Relaxed structures from a DFT study of these cases:
- an As dangling bond (backed by two Ga and one In) with added OH near the interface of Al2O3 on In0.5Ga0.5As(110)
- an As dangling bond (backed by two Ga and one In) near the interface of Al2O3 on In0.5Ga0.5As(110)

They can include metastable forms and reference structures, such as a clean host or a free molecule. Learned potentials proposed many of the starting structures, and made any amorphous part.

A periodic cell (Al60As54Ga30H4In24O91, charge -2), relaxed in r2SCAN:
263
Lattice="11.849 0 0 0 12.4576 0 0.4713 -0.3127 30.4117" pbc="T T T"
H 9.673 0.577 0.147
As 1.746 4.343 0.198
As 1.683 8.448 0.173
As 7.289 8.351 0.162
As 1.681 0.235 0.296
As 7.543 12.309 0.325
As 7.662 4.314 0.493
Ga 3.147 6.414 0.526
Ga 9.687 2.774 0.611
Ga 8.759 6.526 0.633
Ga 8.781 10.191 0.611
Ga 2.737 10.529 0.846
O 9.013 0.836 0.891
Ga 2.896 2.321 0.871
In 0.106 0.219 2.431
In 0.377 4.421 2.441
In 0.198 8.476 2.351
In 6.097 0.082 2.504
As 10.425 6.395 2.498
In 6.044 8.4 2.454
As 10.398 10.522 2.497
In 6.062 4.356 2.551
As 4.458 10.502 2.604
As 4.556 2.21 2.659
As 4.427 6.376 2.654
As 10.616 2.422 2.868
As 1.726 0.128 4.575
As 7.717 0.159 4.591
As 7.684 4.312 4.636
Ga 9.069 6.38 4.593
As 1.716 8.437 4.56
As 7.68 8.448 4.551
Ga 9.062 10.517 4.575
Ga 3.117 2.202 4.679
Ga 9.075 2.26 4.724
As 1.814 4.33 4.653
Ga 3.14 6.402 4.709
Ga 3.082 10.511 4.654
In 0.14 8.416 6.638
In 0.155 0.112 6.659
In 6.104 0.116 6.662
In 0.15 4.251 6.665
In 6.084 4.276 6.703
As 10.403 6.331 6.701
In 6.117 8.424 6.655
As 4.497 10.491 6.69
As 10.397 10.495 6.679
As 4.491 2.185 6.754
As 10.403 2.179 6.806
As 4.504 6.365 6.761
As 1.73 8.393 8.742
Ga 3.117 10.461 8.732
Ga 9.044 10.475 8.744
As 1.744 0.079 8.764
As 7.665 0.083 8.792
Ga 3.106 2.161 8.808
Ga 9.043 2.152 8.844
As 1.737 4.236 8.778
As 7.673 4.225 8.81
Ga 3.099 6.319 8.775
Ga 9.048 6.299 8.778
As 7.698 8.384 8.761
In 12.001 0.051 10.843
As 4.476 6.269 10.825
In 6.082 8.333 10.82
In 11.995 8.364 10.832
As 4.5 10.419 10.777
As 10.38 10.438 10.829
In 6.064 0.061 10.868
As 4.459 2.122 10.907
As 10.39 2.126 10.922
In 6.071 4.193 10.881
In 12.008 4.188 10.871
As 10.405 6.268 10.879
Ga 3.177 10.389 12.836
Ga 8.937 10.42 12.838
As 1.771 -0.023 12.92
As 1.781 4.154 12.948
Ga 3.122 6.242 12.866
Ga 9.026 6.24 12.947
As 1.768 8.328 12.899
As 7.636 8.294 12.937
As 7.602 0.053 12.996
Ga 3.133 2.065 13.01
Ga 8.997 2.095 12.967
As 7.626 4.179 13.008
As 4.598 10.429 14.846
In 11.86 -0.087 14.856
As 10.266 10.32 14.867
As 10.46 2.077 14.97
In 12.052 4.126 15.026
As 4.382 6.199 14.978
As 10.46 6.215 14.998
In 6.015 8.246 15.013
In 11.978 8.376 14.951
In 5.997 4.116 15.097
As 4.455 2.02 15.165
In 6.255 0.027 15.294
Ga 2.614 6.438 16.69
Ga 3.082 10.346 16.733
As 1.603 -0.108 16.919
Ga 8.91 10.262 16.934
Ga 2.793 2.006 17.029
As 7.904 3.857 16.959
Ga 9.025 6.032 16.989
As 7.558 8.06 17.156
As 1.444 8.512 17.154
Ga 9.559 1.807 17.265
As 1.487 4.237 17.319
As 7.811 -0.007 17.449
H 4.07 10.52 17.959
H 7.145 4.015 18.259
O 3.574 6.555 18.335
O 10.297 9.92 18.302
O 10.81 2.741 18.45
O 9.958 5.477 18.849
O 3.373 1.371 18.907
O 10.423 0.398 19.089
O 4.961 3.967 19.147
Al 11.319 4.364 19.105
Al 10.942 11.264 19.243
Al 2.069 0.061 19.292
Al 3.767 5.186 19.401
Al 3.825 7.753 19.598
Al 6.999 8.36 19.619
O 5.119 8.94 19.573
Al 9.703 9.01 19.728
O 8.017 9.785 19.695
O 0.761 11.093 19.729
O 8.715 7.567 19.865
Al 11.123 1.738 19.985
Al 3.996 2.587 20.014
O 6.242 11.472 20.073
O 2.746 3.988 20.227
Al 8.962 5.931 20.241
O 3.158 11.18 20.245
O 1.069 1.277 20.274
Al 4.82 10.531 20.333
O 5.909 2.19 20.419
Al 6.216 3.906 20.413
O 0.664 5.588 20.395
O 2.253 8.262 20.358
O 7.314 5.284 20.533
O 4.482 6.402 20.534
Al 1.842 10.012 20.544
O 10.877 3.509 20.735
O 11.24 8.432 20.664
Al 6.28 0.57 20.794
O 10.037 10.64 20.789
Al 8.064 11.096 20.794
Al 0.743 7.284 20.896
O 8.007 0.412 21.161
O 6.648 7.845 21.39
Al 1.62 4.501 21.492
Al 5.894 6.213 21.619
O 10.628 1.104 21.729
O 3.506 2.048 21.688
Al 1.814 1.678 21.813
O 5.404 4.394 21.917
O 9.782 5.827 21.852
Al 11.138 9.844 22.003
O 5.176 0.292 22.078
O 4.936 10.082 22.099
Al 10.143 4.09 22.247
O 1.142 9.853 22.159
Al 8.97 1.298 22.29
O 7.726 10.358 22.408
O 1.087 3.098 22.517
O 8.681 3.035 22.613
Al 6.402 9.149 22.557
O 2.587 5.331 22.699
O 0.52 6.956 22.692
O 1.357 0.388 22.957
Al 4.77 1.843 23.031
Al 10.58 7.044 22.986
Al 11.411 0.318 23.104
O 5.153 6.471 23.187
O 10.38 8.769 23.193
O 11.003 11.128 23.328
Al 4.702 11.492 23.263
Al 4.279 4.902 23.353
O 11.072 4.262 23.713
Al 1.918 9.54 23.73
O 8.913 0.319 23.764
O 2.835 8.049 23.809
O 6.404 1.83 23.892
Al 1.91 6.489 23.911
Al 7.926 11.273 23.961
Al 7.546 3.16 24.14
O 4.221 3.295 24.06
O 3.157 10.764 24.124
O 4.018 0.609 24.157
O 6.062 8.623 24.18
O 6.232 11.584 24.175
Al 0.406 2.877 24.319
O 11.137 1.434 24.426
Al 4.457 7.517 24.408
Al 2.275 0.461 24.492
O 6.858 4.62 24.643
O 10.038 6.568 24.571
Al 10.685 9.936 24.642
O 2.007 2.135 24.943
O 3.524 5.887 24.905
O 0.621 9.511 24.906
O 8.854 10.154 24.951
Al 5.971 0.518 25.339
Al 9.446 1.135 25.348
Al 11.171 5.217 25.255
O 8.773 2.789 25.365
O 0.842 6.282 25.365
Al 3.626 2.675 25.604
O 12.043 3.744 25.846
Al 6.475 8.347 25.892
O 7.673 0.364 26.029
O 7.448 6.863 26.048
Al 3.261 10.951 25.983
O 1.962 12.141 26.012
Al 9.197 6.903 26.1
O 4.771 7.973 26.128
O 4.894 11.367 26.228
O 4.978 1.718 26.337
Al 6.778 5.161 26.286
O 10.763 10.269 26.459
Al 3.696 5.462 26.648
O 10.176 5.603 26.739
O 2.533 9.516 26.698
O 2.89 3.853 26.759
Al 0.696 9.75 26.754
Al 8.86 9.956 26.755
O 7.042 9.68 26.865
O 10.002 1.306 27.005
O 5.289 5.259 27.061
Al 1.119 6.66 27.127
Al 8.926 2.915 27.184
O 9.392 8.258 27.187
Al 1.2 3.516 27.287
O 2.833 6.819 27.437
O 7.668 4.2 27.482
O 12.095 8.118 27.544
Al 3.694 8.417 27.511
Al 5.694 10.643 27.634
Al 1.661 0.199 27.911
Al 7.888 0.233 27.865
O 0.836 1.865 27.904
O 0.687 11.125 27.942
O 8.972 11.288 27.881
O 0.668 5.149 27.959
O 3.348 0.423 28.122
Al 4.899 1.135 28.089
O 6.17 -0.212 28.235
O 10.33 3.461 28.174
O 7.951 1.921 28.34
Al 10.773 5.119 28.341
O 4.683 9.492 28.418
Al 10.759 11.16 28.397
Al 10.966 1.761 28.572
Al 10.583 8.121 28.562
Al 6.887 3.257 28.907
O 5.349 2.487 29.069
O 10.885 0.172 29.285
O 10.414 6.517 29.329
O 10.503 9.658 29.38
H 4.72 6.158 29.816

A periodic cell (Al60As54Ga30H4In24O91), relaxed in r2SCAN:
263
Lattice="11.849 0 0 0 12.4576 0 0.4713 -0.3127 30.4117" pbc="T T T"
H 9.54 0.889 0.019
As 1.68 4.251 0.177
As 1.628 8.386 0.175
As 7.303 8.366 0.157
As 1.644 0.147 0.285
As 7.454 12.254 0.325
As 7.534 4.47 0.491
Ga 3.085 6.349 0.502
Ga 8.863 6.63 0.671
Ga 8.793 10.205 0.677
O 8.822 1.013 0.791
Ga 2.73 10.45 0.828
Ga 2.823 2.23 0.883
Ga 8.942 2.796 1.398
In 0.108 0.111 2.429
In 0.369 4.441 2.435
In 0.218 8.454 2.395
In 6.04 0.012 2.543
In 6.043 8.358 2.46
As 4.51 2.153 2.643
As 4.358 6.372 2.64
As 10.42 6.388 2.557
As 4.423 10.432 2.605
As 10.371 10.471 2.553
In 5.942 4.34 2.657
As 10.648 2.374 2.962
As 1.687 0.1 4.586
As 7.675 0.115 4.612
Ga 9.032 6.358 4.648
As 1.69 8.407 4.599
As 7.637 8.41 4.572
Ga 9.026 10.474 4.631
Ga 3.087 2.164 4.692
As 1.776 4.289 4.651
As 7.648 4.278 4.665
Ga 3.105 6.37 4.731
Ga 3.054 10.477 4.67
Ga 9.009 2.209 4.833
In 0.13 0.067 6.693
In 6.063 0.086 6.704
In 0.13 4.233 6.696
As 10.373 6.3 6.724
In 0.108 8.386 6.682
In 6.074 8.394 6.688
As 4.46 10.464 6.697
As 10.364 10.461 6.705
As 4.45 2.152 6.758
As 10.392 2.15 6.842
In 6.039 4.241 6.754
As 4.467 6.331 6.768
As 1.716 0.051 8.779
As 7.635 0.056 8.809
Ga 3.071 2.134 8.828
As 1.709 4.21 8.794
As 7.644 4.2 8.831
Ga 3.067 6.292 8.798
Ga 9.014 6.275 8.81
As 1.703 8.366 8.764
As 7.663 8.357 8.773
Ga 3.085 10.434 8.754
Ga 9.008 10.446 8.775
Ga 9.002 2.125 8.878
As 4.451 6.246 10.83
In 6.053 8.31 10.844
As 4.476 10.396 10.782
As 10.354 10.414 10.837
In 6.032 0.039 10.894
In 11.971 0.027 10.866
As 4.431 2.101 10.908
As 10.363 2.102 10.932
In 6.041 4.17 10.911
In 11.976 4.166 10.895
As 10.378 6.246 10.889
In 11.966 8.341 10.86
Ga 3.151 10.37 12.846
Ga 8.907 10.403 12.846
As 1.752 -0.04 12.922
Ga 3.096 6.223 12.876
As 1.747 8.31 12.91
As 7.613 8.276 12.945
As 7.579 0.036 13.004
Ga 3.106 2.05 13.016
Ga 8.969 2.078 12.987
As 1.758 4.137 12.955
As 7.602 4.162 13.023
Ga 8.998 6.222 12.961
As 4.576 10.414 14.848
In 11.838 -0.098 14.857
As 10.247 10.311 14.859
As 10.443 2.064 14.978
In 12.031 4.115 15.038
As 4.364 6.185 14.979
As 10.438 6.199 14.998
In 5.991 8.233 15.024
In 11.947 8.362 14.958
In 5.985 4.108 15.126
As 4.441 2.015 15.154
In 6.225 0.014 15.301
Ga 2.597 6.447 16.687
Ga 3.051 10.335 16.728
As 1.594 -0.104 16.905
Ga 8.892 10.254 16.923
Ga 2.782 2.01 17.013
As 7.903 3.836 16.974
Ga 9.011 6.018 16.995
As 7.551 8.049 17.15
As 1.411 8.507 17.154
Ga 9.565 1.768 17.285
As 1.484 4.243 17.319
As 7.791 -0.02 17.442
H 4.036 10.495 17.958
H 7.153 4 18.281
O 3.57 6.577 18.324
O 10.301 9.929 18.273
O 10.8 2.76 18.443
O 3.38 1.384 18.883
O 9.962 5.489 18.852
O 10.439 0.417 19.036
O 4.959 3.99 19.123
Al 11.324 4.378 19.088
Al 10.952 11.278 19.201
Al 2.079 0.075 19.271
Al 3.764 5.206 19.385
Al 3.835 7.769 19.587
Al 7.007 8.373 19.6
O 5.126 8.955 19.57
Al 9.712 9.025 19.702
O 8.023 9.799 19.665
O 0.767 11.112 19.705
O 8.727 7.586 19.861
Al 11.141 1.751 19.954
Al 4.003 2.606 19.982
O 6.245 11.483 20.055
O 2.754 4.004 20.223
Al 8.976 5.955 20.246
O 3.167 11.202 20.241
O 1.081 1.292 20.255
Al 4.826 10.543 20.325
O 5.917 2.216 20.392
Al 6.223 3.932 20.377
O 0.682 5.619 20.407
O 2.267 8.283 20.351
O 7.325 5.307 20.529
O 4.492 6.414 20.521
Al 1.849 10.03 20.514
O 11.252 8.454 20.648
Al 6.296 0.594 20.742
O 10.915 3.53 20.73
O 10.043 10.662 20.755
Al 8.072 11.116 20.754
Al 0.756 7.312 20.895
O 8.023 0.439 21.106
O 6.661 7.863 21.373
Al 1.635 4.525 21.486
Al 5.913 6.232 21.594
O 10.64 1.112 21.685
O 3.525 2.054 21.66
Al 1.832 1.697 21.787
O 5.423 4.406 21.903
O 9.796 5.849 21.87
Al 11.138 9.857 21.967
O 5.235 0.329 22.07
O 1.144 9.874 22.129
O 4.957 10.111 22.101
Al 8.983 1.324 22.234
Al 10.184 4.114 22.235
O 7.736 10.382 22.378
O 1.115 3.112 22.515
Al 6.422 9.163 22.537
O 8.717 3.061 22.603
O 2.6 5.352 22.705
O 0.539 6.991 22.708
O 1.378 0.406 22.938
Al 4.799 1.883 22.982
Al 10.599 7.055 23.01
Al 11.432 0.329 23.054
O 5.177 6.496 23.166
O 10.384 8.782 23.174
Al 4.745 11.531 23.247
Al 4.299 4.931 23.326
O 11.001 11.146 23.296
O 8.904 0.35 23.714
O 11.106 4.292 23.715
Al 1.933 9.561 23.681
O 2.866 8.081 23.812
O 6.436 1.891 23.881
Al 1.934 6.519 23.909
Al 7.949 11.282 23.919
O 4.243 3.32 24.03
O 4.057 0.649 24.134
Al 7.58 3.226 24.11
O 3.155 10.811 24.087
O 6.105 8.644 24.172
O 6.264 11.63 24.187
Al 0.433 2.888 24.293
O 11.142 1.461 24.366
Al 4.497 7.545 24.393
Al 2.318 0.455 24.458
O 10.098 6.603 24.631
Al 10.697 9.94 24.598
O 6.879 4.663 24.659
O 2.027 2.131 24.943
O 3.571 5.92 24.903
O 0.661 9.553 24.879
O 8.856 10.183 24.939
Al 9.452 1.192 25.25
Al 6.05 0.621 25.264
Al 11.2 5.222 25.266
O 8.798 2.853 25.356
O 0.88 6.279 25.384
Al 3.659 2.677 25.556
O 12.05 3.727 25.856
Al 6.524 8.384 25.886
Al 3.273 10.904 25.93
O 7.725 0.442 26.007
O 2.022 12.151 26.006
O 7.492 6.89 26.075
O 4.807 8.015 26.122
Al 9.241 6.903 26.162
O 4.886 11.287 26.23
O 5.003 1.717 26.314
Al 6.817 5.194 26.301
O 10.768 10.2 26.393
Al 3.76 5.495 26.634
O 2.961 3.875 26.723
O 2.515 9.54 26.743
Al 0.669 9.778 26.734
O 10.165 5.517 26.775
Al 8.935 9.976 26.752
O 10.085 1.382 26.877
O 7.103 9.7 26.892
O 5.341 5.288 27.102
Al 1.163 6.688 27.132
Al 8.981 2.946 27.18
Al 1.291 3.553 27.235
O 9.419 8.256 27.261
O 2.876 6.834 27.442
O 7.714 4.204 27.503
Al 3.723 8.439 27.503
O 12.123 8.137 27.566
Al 5.705 10.622 27.628
Al 1.742 0.196 27.803
Al 7.887 0.235 27.812
O 0.937 1.872 27.821
O 0.711 5.153 27.947
O 0.603 11.237 27.909
O 9.066 11.361 27.869
Al 4.93 1.122 28.054
O 6.197 -0.216 28.189
O 3.384 0.428 28.18
Al 11.078 1.731 28.266
O 8.043 1.906 28.34
O 10.386 3.391 28.402
Al 10.831 5.098 28.376
O 4.713 9.473 28.457
Al 10.631 8.157 28.604
Al 10.767 11.27 28.567
Al 6.922 3.217 28.859
O 5.4 2.464 29.035
O 10.839 0.404 29.345
O 10.471 6.517 29.354
O 10.544 9.713 29.437
H 4.671 6.043 29.809

A periodic cell (Al60As54Ga30H4In24O91, charge -1, net moment 1 μB), relaxed in r2SCAN:
263
Lattice="11.849 0 0 0 12.4576 0 0.4713 -0.3127 30.4117" pbc="T T T"
H 9.598 0.758 0.108
As 1.704 4.287 0.195
As 1.647 8.415 0.179
As 7.295 8.383 0.163
As 1.648 0.185 0.3
As 7.499 12.307 0.331
As 7.56 4.425 0.495
Ga 3.107 6.378 0.522
Ga 8.798 6.589 0.648
Ga 8.782 10.219 0.66
O 8.918 0.962 0.85
Ga 2.84 2.265 0.897
Ga 9.398 2.881 0.949
Ga 2.722 10.487 0.853
In 0.104 0.169 2.448
In 0.198 8.459 2.379
In 6.065 0.052 2.53
In 0.367 4.421 2.451
As 10.412 6.385 2.524
In 6.036 8.378 2.46
As 10.382 10.499 2.535
In 5.993 4.342 2.613
As 4.438 10.469 2.611
As 4.522 2.178 2.661
As 4.385 6.372 2.653
As 10.637 2.392 2.963
As 1.706 0.111 4.593
As 7.686 0.129 4.611
Ga 9.045 6.362 4.622
As 1.697 8.423 4.584
As 7.653 8.424 4.564
Ga 9.037 10.492 4.612
Ga 3.096 2.183 4.698
As 1.794 4.313 4.663
As 7.659 4.29 4.654
Ga 3.119 6.389 4.727
Ga 3.066 10.493 4.67
Ga 9.027 2.226 4.79
In 0.136 0.089 6.683
In 6.078 0.096 6.692
In 0.134 4.236 6.686
In 6.06 4.256 6.733
As 10.383 6.311 6.714
In 0.119 8.397 6.665
In 6.095 8.405 6.676
As 4.475 10.471 6.701
As 10.376 10.475 6.697
As 4.468 2.166 6.764
As 10.387 2.161 6.836
As 4.484 6.346 6.77
Ga 3.096 10.443 8.748
As 1.727 0.061 8.776
As 7.648 0.066 8.807
Ga 3.085 2.144 8.824
As 1.719 4.218 8.791
As 7.655 4.208 8.827
Ga 3.079 6.301 8.79
Ga 9.029 6.283 8.796
As 1.712 8.375 8.757
As 7.679 8.367 8.771
Ga 9.023 10.457 8.764
Ga 9.021 2.135 8.873
As 4.461 6.253 10.831
In 6.066 8.316 10.834
In 11.978 8.347 10.85
As 4.486 10.402 10.783
As 10.366 10.422 10.836
In 6.045 0.045 10.886
In 11.984 0.035 10.858
As 4.444 2.107 10.912
As 10.375 2.11 10.938
In 6.054 4.178 10.901
In 11.99 4.172 10.887
As 10.39 6.252 10.886
Ga 3.163 10.374 12.844
Ga 8.921 10.407 12.843
As 1.762 -0.036 12.923
Ga 3.108 6.227 12.873
As 1.756 8.314 12.907
As 7.624 8.28 12.942
As 7.589 0.04 13.003
Ga 3.119 2.054 13.016
Ga 8.982 2.082 12.986
As 1.769 4.141 12.955
As 7.613 4.166 13.021
Ga 9.011 6.226 12.956
As 4.587 10.417 14.849
In 11.849 -0.097 14.855
As 10.257 10.311 14.863
As 10.451 2.065 14.981
In 12.041 4.115 15.034
As 4.373 6.187 14.98
As 10.45 6.202 14.999
In 6.002 8.234 15.018
In 11.962 8.365 14.957
In 5.992 4.109 15.118
As 4.449 2.015 15.161
In 6.238 0.017 15.298
Ga 2.604 6.441 16.686
Ga 3.067 10.339 16.732
As 1.597 -0.109 16.912
Ga 8.9 10.252 16.925
Ga 2.787 2.005 17.02
As 7.908 3.835 16.971
Ga 9.019 6.016 16.991
As 7.558 8.045 17.15
As 1.428 8.508 17.157
Ga 9.57 1.77 17.284
As 1.487 4.238 17.321
As 7.799 -0.021 17.444
H 4.055 10.511 17.959
H 7.157 4.002 18.277
O 3.571 6.562 18.327
O 10.302 9.921 18.282
O 10.809 2.749 18.449
O 3.377 1.373 18.895
O 9.963 5.48 18.853
O 10.436 0.407 19.051
O 4.959 3.975 19.13
Al 11.324 4.369 19.098
Al 10.949 11.269 19.214
Al 2.075 0.065 19.28
Al 3.763 5.191 19.388
Al 3.831 7.756 19.589
Al 7.006 8.361 19.602
O 5.124 8.941 19.564
Al 9.71 9.015 19.709
O 8.021 9.788 19.67
O 0.763 11.101 19.717
O 8.725 7.574 19.863
Al 11.135 1.742 19.966
Al 4 2.593 19.996
O 6.242 11.472 20.055
O 2.751 3.992 20.226
Al 8.972 5.941 20.245
O 3.163 11.188 20.241
O 1.077 1.281 20.265
Al 4.822 10.53 20.318
O 5.913 2.201 20.4
Al 6.221 3.916 20.386
O 0.675 5.601 20.403
O 2.263 8.268 20.354
O 7.321 5.293 20.528
O 4.487 6.402 20.524
Al 1.846 10.017 20.524
O 10.898 3.518 20.735
O 11.251 8.443 20.651
Al 6.288 0.578 20.756
O 10.04 10.65 20.764
Al 8.068 11.102 20.762
Al 0.751 7.296 20.896
O 8.015 0.423 21.121
O 6.656 7.85 21.374
Al 1.629 4.511 21.489
Al 5.907 6.218 21.6
O 10.633 1.101 21.697
O 3.518 2.048 21.673
Al 1.826 1.686 21.798
O 5.417 4.396 21.905
O 9.788 5.836 21.866
Al 11.139 9.848 21.977
O 5.209 0.308 22.066
O 1.145 9.861 22.141
O 4.948 10.09 22.09
Al 8.976 1.308 22.249
Al 10.163 4.1 22.243
O 7.732 10.364 22.381
O 1.101 3.102 22.516
Al 6.413 9.151 22.538
O 8.698 3.043 22.604
O 2.595 5.337 22.703
O 0.532 6.971 22.701
O 1.371 0.395 22.947
Al 4.789 1.858 23.003
Al 10.592 7.045 23.003
Al 11.424 0.321 23.07
O 5.168 6.482 23.169
O 10.384 8.773 23.177
Al 4.727 11.506 23.241
Al 4.294 4.914 23.334
O 11.003 11.135 23.304
O 8.902 0.329 23.725
O 11.089 4.278 23.716
Al 1.93 9.546 23.699
O 2.854 8.061 23.807
O 6.418 1.852 23.888
Al 1.926 6.501 23.911
Al 7.938 11.268 23.927
O 4.235 3.304 24.039
O 4.04 0.622 24.139
Al 7.555 3.189 24.118
O 3.166 10.778 24.101
O 6.089 8.631 24.169
O 6.25 11.597 24.17
Al 0.418 2.881 24.303
O 11.135 1.448 24.381
Al 4.483 7.53 24.395
Al 2.301 0.462 24.474
O 6.863 4.64 24.646
O 10.079 6.59 24.612
Al 10.693 9.934 24.611
O 2.019 2.135 24.942
O 3.555 5.904 24.902
O 0.646 9.532 24.887
O 8.856 10.165 24.938
Al 5.998 0.55 25.304
Al 9.434 1.16 25.275
Al 11.189 5.218 25.265
O 8.781 2.821 25.351
O 0.868 6.276 25.378
Al 3.648 2.68 25.575
O 12.047 3.73 25.853
Al 6.508 8.369 25.883
Al 3.282 10.924 25.945
O 7.698 0.401 26.016
O 2.012 12.148 26.011
O 7.478 6.878 26.057
Al 9.227 6.9 26.143
O 4.794 8.001 26.118
O 4.902 11.347 26.223
O 4.985 1.714 26.322
Al 6.803 5.18 26.287
O 10.767 10.227 26.413
Al 3.738 5.485 26.639
O 2.936 3.871 26.736
O 2.527 9.534 26.718
Al 0.68 9.766 26.738
Al 8.911 9.969 26.749
O 10.167 5.542 26.764
O 10.059 1.346 26.901
O 7.08 9.695 26.873
O 5.325 5.283 27.082
Al 1.145 6.676 27.133
Al 8.959 2.935 27.169
O 9.409 8.257 27.233
Al 1.261 3.542 27.255
O 2.86 6.83 27.437
O 7.703 4.205 27.483
Al 3.712 8.431 27.502
O 12.112 8.13 27.556
Al 5.707 10.636 27.626
Al 1.722 0.191 27.845
Al 7.886 0.234 27.84
O 0.907 1.866 27.838
O 0.64 11.189 27.917
O 9.032 11.333 27.87
O 0.693 5.15 27.952
Al 4.921 1.133 28.071
O 6.187 -0.212 28.214
O 3.378 0.421 28.168
Al 11.041 1.725 28.325
O 8.016 1.915 28.332
O 10.365 3.405 28.305
Al 10.806 5.1 28.37
O 4.702 9.488 28.426
Al 10.767 11.226 28.5
Al 10.612 8.145 28.592
Al 6.918 3.243 28.876
O 5.39 2.484 29.035
O 10.864 0.321 29.303
O 10.444 6.517 29.34
O 10.53 9.695 29.415
H 4.684 6.097 29.817
